Relaxed structures from a DFT study of the aqueous cleavage of the Sn-O bond of Sn(OH)3-OSn(OH)3 (a cluster model of SnO2) by HF; 2 further explicit waters

They can include metastable forms and fragments. Learned potentials proposed many of the starting structures.

The reactants' complex (1 F, 11 H, 9 O and 2 Sn atoms, singlet), relaxed in B3LYP-D4 in a continuum of water:
23
pbc="F F F"
O -1.776 0.535 -2.219
Sn -0.045 -0.039 1.79
O -0.184 0.946 3.512
O 2.01 0.001 1.555
O -0.264 1.037 0.136
Sn 0.285 0.529 -1.677
O 0.415 -1.363 -2.274
O -2.241 0.006 1.795
O -0.25 -2.027 1.814
F -3.225 -0.222 -0.469
O 0.652 1.959 -2.993
O 2.367 0.516 -0.926
H -2.441 0.178 -1.44
H 1.315 -1.71 -2.157
H 2.46 -0.753 1.968
H -1.998 0.072 -3.045
H -2.674 -0.63 2.389
H 0.623 -2.454 1.796
H -2.662 -0.109 0.858
H 1.585 2.227 -2.961
H 2.987 -0.076 -1.387
H 2.357 0.254 0.072
H 0.703 1.125 3.864
